1. a-HfO2 (6.7 OH/nm²), reaction O-H* + ZnEt2 → O-ZnEt* + C2H6 (ZnEt2 = diethylzinc) at a full inhibitor layer of butanethiol (bound by BuSH + OH* → C4H9S* + H2O; 3.3 per nm²), 1.19 nm² cell, gas at 10 Pa: transition-state theory on optB88-vdW//r2SCAN+rVV10 (remark: not checked against measurements; one patch of a glass that a learned potential made; with estimated vibrations) Arrhenius activation energy for reaction from the adsorbed state (250 °C) 0.46 eV, log10 of the rate constant from the adsorbed state in s⁻¹ at 250 °C 8.7, log10 of the back-reaction rate constant in s⁻¹ at 250 °C -0.6, lg of the reactive collision probability at the surface at 250 °C -3.0
2. bare W(110), H2 adsorbed on a full inhibitor layer of butyl(dimethylamino)dimethylsilane (bound by SiMe2(nBu)(NMe2) → SiC8H20N* + ½ H2; 2.0 per nm²), 1.48 nm² cell: rev-vdW-DF2//r2SCAN+rVV10 (remark: r2SCAN+rVV10 missed its lab check on layers' densities and losses) non-dissociative adsorption energy (negative if bound) -0.10 eV
3. clean TiN(100) surface, reaction [CH3O3S]* + MoCl5 → Cl* + [CH3O3S]MoCl4* at a full inhibitor layer of methanesulfonic acid (bound by MeSO3H → CH3SO3* + ½ H2; 5.6 per nm²), less one molecule per cell,, 1.78 nm² cell: optB88-vdW//r2SCAN+rVV10 (remark: not checked against measurements; from a constrained structure, not a true saddle; the adsorbed precursor is ionized, so this holds only at about one per cell) activation barrier from the adsorbed state 4.06 eV
4. clean Ru(0001), bis(cyclopentadienyl)nickel adsorbed on a full inhibitor layer of aniline (bound by aniline → C6H6N* + ½ H2; 1.9 per nm²), less one molecule per cell,, 1.57 nm² cell: optB88-vdW//r2SCAN+rVV10 (remark: not checked against measurements) non-dissociative adsorption energy (negative if bound) -2.97 eV